DFT results

a slab model of the monoclinic ZrO2 (001) surface (P21/c, free-standing, 6 cation layers) (1 Sr_Zr and 1 V_O in a bare 2×1 cell of 54 Å², dopants in the first subsurface cation layer) was studied in LDA on r2SCAN+rVV10 geometries (remark: not checked against measurements), where its solution energy relative to rock-salt SrO and monoclinic ZrO2 equals 0.305 eV per Sr and its vacuum-level offset of the doped film minus that of the undoped film (dopant-side face relative to the opposite face) equals -0.95 eV.